{"formula": "AgI", "case": "sheet", "xc": "DFT (PBE)", "ionization energy [eV]": 5.74}
{"formula": "SnZnS2", "sg": "P-6m2", "xc": "DFT (LDA)", "remark": "doubtful: the gap is so narrow that the bands may be inverted", "hole mass (harmonic mean over directions) [m_e]": 0.575}
{"formula": "ordered Ga0.5Al0.5P", "sg": "Cm", "case": "+2.4% uniaxial strain along [010]", "xc": "PBEsol+D3", "volume [Å³/atom]": 20.6}
{"formula": "La2CuSi", "sg": "P4/mmm", "xc": "DFT (PBE)", "volume [Å³/atom]": 24.9}
{"formula": "HfGe4SiN8", "sg": "C2/m", "xc": "PET-OMat-S (machine-learned potential)", "bulk modulus [GPa]": 202}
{"formula": "KAg3Li4S4", "sg": "P-43m", "xc": "HSE06@PBE", "calculated smallest direct gap [eV]": 1.992}
{"formula": "LaH2F", "sg": "P4/mmm", "xc": "DFT (PBE)", "lowest optical phonon at the zone centre (negative if imaginary) [cm⁻¹]": -266.4}
{"formula": "Sc2Se2Te", "case": "2D form", "xc": "PET-OMAD-S (machine-learned potential)", "mean in-plane Young's modulus of the sheet [N/m]": 76.18}